First-principles data

[PBEsol] amorphous SiO2 with a surface OH density of 4.1 nm⁻², band of the O-H stretch of weakly hydrogen-bonded OH bonded to Si (2 modes per cell) at the reacting site after the step O-H* + O-MoCl4* → (O)2MoCl3* + HCl (earlier: MoCl5 binds at O-H and loses Cl as HCl), cell area 1.5 nm² (remark: such values missed their lab check in r2SCAN+rVV10; one small patch, and a learned potential made the glass; the product may have lower forms): intensity-weighted band centre (harmonic) = 3485 1/cm
[rev-vdW-DF2] Si(100)-(2×1), with one H on each dimer atom, band of the scissor of CH2 bonded to C and N (mixed with the antisymmetric deformation of CH3 bonded to C; antisymmetric deformation of CH3 bonded to N; 2 modes per cell) at the reacting site after the step Si-H* + Hf(NEtMe)4 → Si-Hf(NEtMe)3* + HNEtMe, 1.2 nm² cell (remark: the product may have lower forms): intensity-weighted band centre (harmonic) = 1442 1/cm